Calculations on a Zn atom (bonded to 4 O at 1.96 to 2.01 Å) in amorphous InGaZnO4 of low density (5.24 g/cm³) (defect-free, quenched sample 7) with r²SCAN with semicore states (remark: such values missed their lab check; a learned potential made the glass; the sign means little, as η is near 1) yield a C_Q(⁶⁷Zn) of -16.5 MHz.
Calculations on ruthenium at the Σ3 (112)[1-10] symmetric tilt grain boundary in fcc copper (one solute atom per 0.63 nm²) with r2SCAN (remark: only its sign was checked against measurements) yield a change in ideal work of separation per segregant atom, Rice-Wang thermodynamic model, segregant at its most favourable site on either fracture surface (negative if embrittling) of 0.11 eV and a change in the Griffith work of interfacial separation due to the solute (most stable site on either fracture surface) of 0.03 J m-2.
Calculations on the model's 2 O atoms bonded to two Hf, one Ga and one In in the amorphous HfO2 in a stack of all-amorphous HfO2-on-InGa3Zn2O8 stack with PBEsol on HSE06 geometries (remark: atoms' shifts narrowly missed their lab check; one small model of the interface; includes this model's interface dipole) yield an average initial-state O 1s core-level shift relative to the mean binding energy inside the amorphous InGa3Zn2O8 of -0.57 eV, an initial-state O 1s XPS shift (minimum, referenced to the average peak position inside the amorphous InGa3Zn2O8 film) of -0.90 eV and a maximum initial-state O 1s core-level shift relative to the mean line inside the amorphous InGa3Zn2O8 of -0.25 eV.
With PBEsol, we obtain for W substituting for Rh at the Σ3 (112)[1-10] symmetric tilt grain boundary in RhAl with the CsCl structure (one solute atom per 0.87 nm²) (remark: not checked against measurements) a segregation energy at the most stable site, relative to a substitutional site in bulk RhAl (negative = favorable segregation) of -0.52 eV.
Calculations on the reaction MoBr4(g) + 2 chd(g) → Mo(s) + 2 C6H6(g) + 4 HBr(g) (chd: 1,3-cyclohexadiene) with RPBE//rev-vdW-DF2 (remark: this method missed its lab check, putting depositions too far uphill) yield a ΔEel for the reaction of 0.52 eV, a Gibbs reaction energy at 200 °C, all gases at 1 bar each of -1.60 eV, a Gibbs reaction energy at 300 °C, all gases at 1 bar each of -1.95 eV and a Gibbs reaction energy at 400 °C, all gases at 1 bar each of -2.31 eV.
Calculations on rhombohedral Ti8C5 (R-3m, No. 166) (r2SCAN structure) with r2SCAN yield a ρ₀λ product along a (constant mean free path approximation) of 31.4 ×10⁻¹⁶ Ω m², a ρ₀λ product along c (constant mean free path approximation) of 35.8 ×10⁻¹⁶ Ω m² and a resistivity × mean free path (constant MFP, based on direction-averaged conductivity) of 32.7 ×10⁻¹⁶ Ω m².
With PBE0-D3(BJ)//ωB97X-D3(BJ), we obtain for the gas-phase ion-pair formation e⁻ + n-C3F7I → C2F5⁻ + CF2I⁺ + e⁻ (parent molecule: heptafluoro-1-iodopropane) (remark: not checked against measurements) a minimum energy thermochemically required for the reaction at 0 K of 9.94 eV.
Calculations on Al/Y co-doped Hf0.5Zr0.5O2 (6.25/6.25 cat.%, antipolar o-phase, Pbca) with 3.12% of its O sites vacant for charge balance (stress-free, one quasi-random Hf14Zr14Al2Y2O62 cell) with r²SCAN+rVV10 yield an effective coordination number around Al of 5.4, a mean bond length at Al sites of 1.931 Å, an effective coordination number around Hf of 6.7, a mean bond length at Hf sites of 2.125 Å, an effective coordination number around Zr of 6.5 and a mean bond length at Zr sites of 2.135 Å.
With r2SCAN, we obtain for an O atom (bonded to 3 In and 1 Zn at 1.98 to 2.38 Å) in a-InZnO (In:Zn = 1:1) (defect-free, quenched sample 2) (remark: such values missed their lab check; a learned potential made the glass) a ¹⁷O C_Q of 3.00 MHz and a quadrupolar asymmetry parameter ηQ of 0.26.
With r2SCAN, we obtain for O vacancy with added S near the amorphous SiO2/amorphous InGaZnO4 interface (model 2) (6.6 Å into the amorphous InGaZnO4 from interface 1) (remark: one site in one model; a nearby site is lower; a lower state of another sort isn't counted; a lower structure may be missing; not checked against measurements) a passivation reaction energy (negative if exothermic) exchanging atoms with orthorhombic S8 (Fermi level at mid-gap of amorphous InGaZnO4) of -1.11 eV and an E_pass for H2S passivation with H2 evolution, negative if exothermic, EF = midgap of amorphous InGaZnO4 of -0.83 eV.
With ωB97M-V//ωB97X-D3(BJ), we obtain for gaseous Ti(NH2)3(NMe2) (name: triamido(dimethylamido)titanium) a N 2p contribution to the hole orbital after ionisation without geometry relaxation of 67 %, a H 1s contribution to the hole orbital after ionisation without geometry relaxation of 17 %, a Ti 3d contribution to the hole orbital after ionisation without geometry relaxation of 11 % and an rms radius of the orbital vacated by ionization without geometry relaxation of 1.5 Å.
Calculations on gaseous TaF5(thf) (name: pentafluoro(tetrahydrofuran)tantalum) with binary-encounter-Bethe (BEB) theory on Hartree-Fock orbitals with an ωB97M-V threshold (remark: not checked against measurements; Hartree-Fock's electronic state may differ from DFT's) yield a total ionisation cross section σ_ion for 100 eV electrons of 17.6 Å², a total ionisation cross section σ_ion for 200 eV electrons of 15.7 Å², a total ionisation cross section σ_ion for 500 eV electrons of 10.1 Å² and a total ionisation cross section σ_ion for 1000 eV electrons of 6.34 Å².